r2SCAN molecular dynamics predicts that the recoil ejection of Cl from the surface of initially bare Ge(100), with buckled dimers (p(2×2)), then modified (added Cl: 1.6 per nm²) (kick along the outward normal to the Cl atom, which has 1 Cl-Ge bond to the surface and is outermost, 1.28 nm² cell at 0 K, one trajectory after a recoil of 4.011 eV) has an upward displacement of the Cl atom at 13.16 fs of 0.58 Å, an upward displacement of the Cl atom at 24.93 fs of 1.03 Å, an upward displacement of the Cl atom at 42.28 fs of 1.55 Å, an upward displacement of the Cl atom at 64.3 fs of 2.07 Å and an upward displacement of the Cl atom at 90.46 fs of 2.58 Å.